DFT results

r2SCAN+rVV10 gives LaPbRbCl6 (P-31c) an electric field gradient V_zz at La of 2.97 ×10²¹ V/m², an EFG asymmetry (La) of 0.00, an absolute value of eQV_zz/h at the lanthanum nucleus of 14.8 MHz, a highest NQR transition frequency for La of 3.17 MHz, an electric field gradient V_zz at Cl of 3.71 ×10²¹ V/m² and an EFG asymmetry (Cl) of 0.98. r2SCAN predicts that AlLi2BS4 (I-4) has an electron effective mass m* of 0.45 m₀. r2SCAN predicts that Ce2Ni7 (P63/mmc) has a 5d orbital population per Ce atom (occupied states) of 2.8, an occupied Ce 5d band center relative to the Fermi level of -2.97 eV, a 4f orbital population per Ce atom (occupied states) of 1.1, an occupied Ce 4f band center relative to the Fermi level of -1.20 eV, a 3d orbital population per Ni atom (occupied states) of 8.8 and an occupied Ni 3d band center relative to the Fermi level of -2.12 eV. r2SCAN predicts that Ga7Ag5Y (Imm2) has a ΔH_f of -0.12 eV/atom. r2SCAN gives Zn2MgY2 (Cmmm) a resistivity × MFP, worst axis of 16.0 ×10⁻¹⁶ Ω m². r2SCAN+U shifted to the HSE06 gap gives CoNiNa2F8 (Cmmm) a refractive index along the a axis at 589 nm of 1.67, a refractive index along the b axis at 589 nm of 1.48 and an index of refraction for c-polarized light (589 nm) of 1.59. r2SCAN shifted to the HSE06 gap predicts that CuAgS (Fddd) has a refractive index along the a axis at 589 nm of 3.08, a refractive index along the b axis at 589 nm of 3.44 and an index of refraction for c-polarized light (589 nm) of 3.24. r2SCAN+rVV10 shifted to the HSE06 gap gives C13H16ClNOS (P-1) a photon energy at which the direct absorption coefficient reaches 1 μm⁻¹ of 4.45 eV, a calculated absorption onset relative to the band gap of 0.00 eV, a photon energy at which the direct absorption coefficient reaches 10 μm⁻¹ of 4.48 eV, a direct absorption coefficient at 589 nm of 0.00 per μm and an ideal solar cell efficiency η (thickness L = 0.5 μm, direct absorption) of 0.0 %. r2SCAN predicts that Zn3Cu7Ca2 (P2/m) has an imaginary dielectric function ε_2 (interband only) at 0.5 eV of 100, an imaginary dielectric function ε_2 (interband only) at 0.75 eV of 36, an imaginary dielectric function ε_2 (interband only) at 1 eV of 22, an imaginary dielectric function ε_2 (interband only) at 1.25 eV of 17, an imaginary dielectric function ε_2 (interband only) at 1.5 eV of 11 and an imaginary dielectric function ε_2 (interband only) at 2 eV of 5.6. r2SCAN predicts that Y2Cu5Zn12 (R-3m) has a resistivity × MFP, worst axis of 17.1 ×10⁻¹⁶ Ω m². r2SCAN gives YPdCuSn2 (I-4m2) an electronic density of states N(E_F) with SO coupling of 0.35 per eV per atom. r2SCAN predicts that Co5MnTi4 (P4/mmm) has a reflectivity for light of wavelength 450 nm of 55 %, a reflectivity for light of wavelength 550 nm of 51 %, a reflectivity for light of wavelength 633 nm of 50 % and a reflectivity for light of wavelength 650 nm of 49 %. r2SCAN+U gives MgMnInO4 (P4122) an energy above the ground-state hull of 35 meV atom⁻¹ and a crystal density of 5.29 g/cm^3. r2SCAN predicts that ZnRu2YLa (Imm2) has an elastic constant C11 of 131 GPa, an elastic constant C12 of 103 GPa, an elastic constant C13 of 60.6 GPa, an elastic constant C22 of 178 GPa, an elastic constant C23 of 67.7 GPa and an elastic constant C33 of 150 GPa. r2SCAN gives Ga5Zn3Sr2 (Ibam) a bare plasma frequency ω_pl of 4.92 eV, an RMS Fermi velocity of 7.79 ×10⁵ m/s, a ρλ of 16.8 ×10⁻¹⁶ Ω m², an ω_p,min of 4.65 eV, a largest intraband plasma frequency of 5.22 eV and a ρλ product along the best axis of 15.3 ×10⁻¹⁶ Ω m². r2SCAN+U shifted to the HSE06 gap predicts that CrMgKF6 (P-31c) has a long-wavelength limit of the optical refractive index n_∞ of 1.40, an electronic contribution to the dielectric constant of 1.97, an optical constant n at 589 nm of 1.41, a static electronic birefringence of 0.014, a birefringence (λ = 589 nm) of 0.015 and an Abbe coefficient of 80. r2SCAN+U gives TiMnLiF6 (P321) a hydrostatic pressure coefficient of the energy gap of -7.1 meV/GPa, a calculated slope of E_g versus the natural logarithm of volume of 0.57 eV, a calculated change in the smallest direct energy gap per unit volumetric strain of 0.56 eV, a volume scaling exponent of the magnetic moment of 0.04 and a B of 81.5 GPa. r2SCAN gives Ca2NiIn2 (C2/m) an avg. Bader vol. (Ca) of 15.8 Å^3, an avg. Bader vol. (Ni) of 23.3 Å^3 and an avg. Bader vol. (In) of 35.4 Å^3. HSE06 gives ZnYb2Se4 (Fd-3m) a calculated lowest direct bandgap of 1.18 eV. r2SCAN gives InNiLa (Pnma) a bare plasma frequency ω_pl of 2.44 eV, an RMS Fermi velocity of 3.67 ×10⁵ m/s, a ρλ of 33.3 ×10⁻¹⁶ Ω m², an ω_p,min of 2.00 eV, a largest intraband plasma frequency of 2.77 eV and a ρλ product along the best axis of 28.4 ×10⁻¹⁶ Ω m². r2SCAN+U shifted to the HSE06 gap predicts that Au2NiF8 (P21/c) has a refractive index along the b axis at 589 nm of 1.58, a refractive index n at 52° from [100] (λ = 589 nm) of 1.83 and a n (λ = 589 nm, E at 32° to c) of 1.86. r2SCAN+U+rVV10 gives MoAgRbCl6 (P312) a conduction-band effective mass parallel to the ab plane of 1.1 m₀ and a conduction-band effective mass along c of 4.3 m₀. r2SCAN shifted to the HSE06 gap predicts that VTlTeO6 (P312) has an ordinary index n_o at 589 nm (E ⊥ c) of 2.46 and an index of refraction for c-polarized light (589 nm) of 2.55. r2SCAN+rVV10 predicts that NbTe2 (Fmm2) has a minimum niobium–tellurium bond distance d_min of 2.81 Å.